Calculated properties

We ran PBE+U on Li14Fe2O9 in P1, No. 1 and found that its theoretical gap between filled and empty bands at the mesh's k-points, which can be wider than the band gap (0 if under 0.1 eV) is 2.59 eV.

When Sc3Fe4IrC2 in P4/mbm, No. 127 is calculated with PBE, the theoretical gap between filled and empty bands at the mesh's k-points, which can be wider than the band gap (0 if under 0.1 eV) is 0.00 eV.

We ran r2SCAN on Cs3Ni2F9 in P63/mmc, No. 194 and found that its theoretical gap between filled and empty bands at the mesh's k-points, which can be wider than the band gap (0 if under 0.1 eV) is 0.11 eV.

We ran r2SCAN on K2NiSn2O6 in C2221, No. 20 and found that its theoretical gap between filled and empty bands at the mesh's k-points, which can be wider than the band gap (0 if under 0.1 eV) is 0.32 eV.

We ran PBE+U on NaFeTiF6 in P321, No. 150 and found that its theoretical gap between filled and empty bands at the mesh's k-points, which can be wider than the band gap (0 if under 0.1 eV) is 0.29 eV.

We ran r2SCAN on Mg2VFe3O8 in C2/m, No. 12 and found that its theoretical gap between filled and empty bands at the mesh's k-points, which can be wider than the band gap (0 if under 0.1 eV) is 0.24 eV.

When CdFeNiO4 in Cmcm, No. 63 is calculated with PBE+U, the theoretical gap between filled and empty bands at the mesh's k-points, which can be wider than the band gap (0 if under 0.1 eV) is 0.92 eV.

When AgCoNbO4 in P4322 is calculated with r2SCAN, the theoretical gap between filled and empty bands at the mesh's k-points, which can be wider than the band gap (0 if under 0.1 eV) is 1.44 eV.